* low-density a-InGaZnO4 (ρ = 5.24 g/cm³), O atom (of a hydroxyl; neighbours Ga at 1.96 Å (which has 4 O), Zn at 2.04 Å (5 O), In at 2.52 Å (6 O); H at 0.984 Å; 0.98 Å from the defect) at interstitial H (charge +1; as a hydroxyl; nearest metals Ga at 2.4 Å, Zn at 2.5 Å, In at 2.9 Å, Zn at 2.9 Å and Zn at 3.0 Å), 1 eV broadening, energies calibrated against the measured ZnO peak: LAK with a full core hole on r2SCAN geometries (remark: not checked against measurements; a learned potential made the glass; includes a lasting rearrangement of the glass) height of the only peak in the O K-edge absorption cross-section 1.67 Mb
* amorphous ternary oxide containing indium and gallium in a mole ratio of 2 to 1, O atom (neighbours In at 2.06 Å (which has 5 O), In at 2.15 Å (6 O), In at 2.28 Å (6 O), In at 2.42 Å (6 O)), melt-quench model no. 8, without defects, 1 eV smearing, energy calibration from the experimental ZnO peak position: r2SCAN with a full core hole (remark: not checked against measurements; a learned potential made the glass) maximum cross-section σ_max of the 1st of 4 O K-edge absorption peaks 1.51 Mb, absolute height of the 2nd of 4 peaks in the oxygen K-edge absorption spectrum 0.53 Mb, σ_peak (O K-edge XAS, peak 3 of 4) 0.63 Mb, O K-edge XAS intensity at the top of peak 4 of 4 (as a cross section) 0.53 Mb